Simulation summary

crystal; space group; theory; volume [Å³ per atom]
ZrGeSi; No. 141; DFT (r2SCAN); 17.5
PbMg3Zn20O24; No. 146; hybrid DFT (HSE06); 12.2
RuRhZn6; No. 225; DFT (r2SCAN); 13.4
ordered MgTe0.25Se0.75; No. 129; r2SCAN+rVV10; 21.8
YAgBi22Al8O48; No. 1; r2SCANh; 15.3
LiGaTe2; No. 92; r2SCAN+rVV10; 30.7
NiIrPt3Cu9Ga2; No. 6; r2SCAN+rVV10; 12.5
Tb5Ag2Sb; Pna21; r2SCAN+rVV10; 26.5
genthelvite (Zn4Be3Si3O12S); -; DFT (r2SCAN); 11.6
MgB2C2; No. 26; DFT (r2SCAN); 9.5
MgSc2Te4; No. 62; r2SCAN+rVV10; 30.6
TiV47Ga15BC16; Pm; DFT (r2SCAN); 11.9